compound & space group & case & method & remark & isotropic ⁶⁹Ga hyperfine coupling a [MHz] & axial ⁶⁹Ga hyperfine coupling b (A∥ = a + 2b) [MHz] \\
\hline
monoclinic zirconium oxide & P2$_{1}$/c, No. 14 & $\mathrm{Cl_{O}}$–$\mathrm{Ga_{Zr}}$ complex, charge -1, spin 1/2, on the O site with 3 Zr at a mean 2.09 Å, about C1 symmetry, nucleus: Ga with 5 O at 1.90 to 2.11 Å and 1 Cl at 2.34 Å, part of the defect, 4.63 Å from the atom with the most spin & HSE06 & this charge is never the stable one; the isotropic part lacks core polarization & 1.61 & -0.09 \\